Simulation summary

When Ba2SbTe5 (I4mm) is calculated with r²SCAN+rVV10, the bare plasma frequency ω_pl is 4.24 eV, the √⟨v_F²⟩ is 10.2 ×10⁵ m/s, the ρλ is 30.3 ×10⁻¹⁶ Ω m², the plasma frequency along the direction where it is lowest is 1.25 eV, the Drude plasma energy (maximum over directions) is 5.12 eV and the ρλ product along the best axis is 21.0 ×10⁻¹⁶ Ω m².
We ran DFT-r2SCAN on SrCaZr2O6 (Cmmm) and found that its C11 is 291 GPa, its C12 is 60.4 GPa, its C13 is 93.4 GPa, its C22 is 277 GPa, its C23 is 98.9 GPa and its C33 is 380 GPa.
We ran DFT-r2SCAN on cubic vanadium gallium carbide V3Ga2C (No. 213) and found that its shear modulus is 125 GPa, its Young's modulus is 311 GPa, its Poisson ratio (ν) is 0.25, its density ρ is 7.02 g/cm^3, its bulk modulus −V(∂P/∂V) is 206 GPa and its universal anisotropy index (5G_V/G_R + K_V/K_R − 6) is 0.03.
When trigonal BaGeTeO6 (No. 149) is calculated with DFT-r2SCAN, the formation enthalpy is -1.96 eV/atom.
We ran DFT-r2SCAN on rhombohedral Mg3ZrCo8 intermetallic (No. 160) and found that its magnetic polarization J is 0.86 T and its spin polarization ratio at the Fermi level is -60 %.
When hexagonal lanthanum bismuth antimonide La10Bi3Sb3 (No. 189) is calculated with r²SCAN+rVV10, the Bi magnetic moment is -0.03 μ_B.
When monoclinic Ga2BaTeO6 (No. 15) is calculated with DFT-HSE06, the calculated E_g is 4.44 eV.
We ran DFT-r2SCAN on orthorhombic SrAgIn2 intermetallic (No. 63) and found that its occupation n_4d per Ag atom is 9.8, its occupied Ag 4d band center relative to the Fermi level is -5.16 eV, its occupation n_5s per In atom is 1.4, its occupied In 5s band center relative to the Fermi level is -5.48 eV, its occupation n_5p per In atom is 2.5 and its occupied In 5p band center relative to the Fermi level is -2.32 eV.
We ran DFT-r2SCAN on rhombohedral Zr2CBi (No. 166) and found that its Zr–C nearest-neighbor distance is 2.33 angstrom and its Zr–Bi nearest-neighbor distance is 3.17 angstrom.
When monoclinic TlSe2Cl6 (No. 15) is calculated with r²SCAN+rVV10, the occupation n_6s per Tl atom is 1.9, the occupied Tl 6s band center relative to the Fermi level is -3.76 eV, the occupation n_6p per Tl atom is 0.8, the occupation n_4p per Se atom is 3.4, the occupation n_3p per Cl atom is 5.3 and the occupied Cl 3p band center relative to the Fermi level is -2.91 eV.
When trigonal PdLaSbO6 (No. 163) is calculated with DFT-r2SCAN, the average partial charge on lanthanum by Bader partitioning is 2.31 e, the average partial charge on palladium by Bader partitioning is 1.53 e, the average partial charge on antimony by Bader partitioning is 3.03 e and the average partial charge on oxygen by Bader partitioning is -1.14 e.
When cubic copper zinc manganese oxide Cu3ZnMn4O12 (No. 204) is calculated with r²SCAN+U shifted to the HSE06 gap, the long-wavelength limit of the optical refractive index n_∞ is 2.82, the ε_inf is 7.96, the refractive index n (λ = 589 nm) is 3.28, the direct absorption onset at α = 1 μm⁻¹ is 2.06 eV, the calculated E_onset − E_g is 0.72 eV and the direct absorption onset at α = 10 μm⁻¹ is 2.71 eV.
When cubic indium sulfide In5S8 (No. 216) is calculated with DFT-r2SCAN, the log-log slope of magnetic moment versus volume is -0.05 and the bulk modulus −V(∂P/∂V) is 51.9 GPa.
When monoclinic ordered Rb0.5K0.5InI2 (No. 10) is calculated with r²SCAN+rVV10, the average partial charge on rubidium by Bader partitioning is 0.81 e, the average partial charge on potassium by Bader partitioning is 0.83 e, the average partial charge on indium by Bader partitioning is 0.64 e and the average partial charge on iodine by Bader partitioning is -0.73 e.
We ran DFT-r2SCAN on tetragonal calcium copper germanide CaCu6Ge2 (No. 123) and found that its Cu–Ge nearest-neighbor distance is 2.42 angstrom, its smallest copper–copper separation d_min is 2.48 angstrom and its Ca–Ge nearest-neighbor distance is 3.16 angstrom.
We ran DFT-r2SCAN on tetragonal AgSO4 (No. 82) and found that its dE_g/dP is 20.5 meV/GPa, its calculated change in band gap per unit volumetric strain is -0.54 eV, its calculated logarithmic volume derivative of the minimum direct bandgap is -0.32 eV, its log-log slope of magnetic moment versus volume is -0.24 and its bulk modulus −V(∂P/∂V) is 26.4 GPa.
We ran r²SCAN+U+rVV10 on monoclinic yttrium iron fluoride YFeF6 (No. 12) and found that its electron effective mass for density of states calculations is 37 m_e, its effective density of states in the conduction band at 300 K is 5.6e+21 cm^-3, its energy offset of the next same-spin conduction band is 0.00 eV, its effective hole mass is 9.0 m_e, its valence-band density-of-states effective mass is 11 m_e and its valence band effective density of states N_v at 300 K is 8.7e+20 cm^-3.
When K2CeSb2S6 (C2/m) is calculated with r²SCAN+rVV10 shifted to the HSE06 gap, the long-wavelength limit of the optical refractive index n_∞ is 2.66, the ε_inf is 7.05, the refractive index n (λ = 589 nm) is 3.19, the long-wavelength birefringence is 0.487, the birefringence value (Δn) at λ = 589 nm is 1.049 and the direct absorption onset at α = 1 μm⁻¹ is 1.87 eV.
We ran DFT-HSE06 on Sc2RuSn (P4/mmm) and found that its calculated E_g is 0.00 eV.
When triclinic C27H26O5S (No. 1) is calculated with r²SCAN+rVV10, the C–H nearest-neighbor distance is 1.08 angstrom, the smallest carbon–carbon separation d_min is 1.39 angstrom, the C–O nearest-neighbor distance is 1.41 angstrom and the C–S nearest-neighbor distance is 1.77 angstrom.
When hexagonal SrRh3Ga2 intermetallic (No. 191) is calculated with DFT-r2SCAN, the width of the hyperbolic region is 0.00 eV and the average interband ε₂ between 800 and 2500 nm is 34.
When cubic LiMgHgBi intermetallic (No. 216) is calculated with DFT-r2SCAN, the dE_g/dP is -32.2 meV/GPa, the calculated change in band gap per unit volumetric strain is 1.29 eV, the calculated logarithmic volume derivative of the minimum direct bandgap is 1.29 eV and the bulk modulus −V(∂P/∂V) is 40.1 GPa.
We ran DFT-r2SCAN on orthorhombic copper hafnium zirconium sulfide CuHfZrS4 (No. 74) and found that its 400–700 nm absorption cross section per volume of a sphere in water in the small-particle limit is 15 μm²/μm³ and its 700–1350 nm absorption cross section per volume of a sphere in water in the small-particle limit is 8.5 μm²/μm³.
We ran DFT-r2SCAN on tetragonal neodymium cadmium germanide Nd2CdGe2 (No. 127) and found that its occupation n_4p per Ge atom is 3.1 and its occupied Ge 4p band center relative to the Fermi level is -2.44 eV.
When hexagonal Al3AuPdNiZr3 (No. 174) is calculated with DFT-r2SCAN, the Ni–Al nearest-neighbor distance is 2.54 angstrom, the Pd–Al nearest-neighbor distance is 2.63 angstrom, the Au–Al nearest-neighbor distance is 2.65 angstrom and the Zr–Ni nearest-neighbor distance is 2.71 angstrom.
We ran DFT-r2SCAN on tetragonal CrB (No. 141) and found that its magnetic moment is 0.00 Bohr magnetons per atom.
When monoclinic C12H12NO2P (No. 4) is calculated with r²SCAN+rVV10, the electron band mass is 6.70 m_e.
We ran DFT-r2SCAN on tetragonal ZrPt6Ga intermetallic (No. 123) and found that its V_zz(Zr) is 0.35 ×10²¹ V/m², its EFG asymmetry (Zr) is 0.00, its abs(C_Q) for Zr is 1.50 MHz, its highest-frequency Zr NQR line is 0.451 MHz and its V_zz(Ga) is 0.04 ×10²¹ V/m².
When monoclinic lithium manganese oxide Li6Mn5O10 (No. 8) is calculated with r²SCAN+U, the electron band mass is 6.70 m_e.
When trigonal Ni2ZnGa2 intermetallic (No. 164) is calculated with DFT-r2SCAN, the Ni–Ga nearest-neighbor distance is 2.41 angstrom and the Ni–Zn nearest-neighbor distance is 2.42 angstrom.
When orthorhombic francium palladium uranium sulfide Fr2Pd3US6 (No. 69) is calculated with r²SCAN+rVV10, the formation enthalpy is -1.13 eV/atom.
When monoclinic sodium titanium selenide Na2TiSe3 (No. 12) is calculated with DFT-r2SCAN, the m_e* along a is 1.5 m_e, the electron effective mass along b is 2.5 m_e and the effective electron mass along c* is 10 m_e.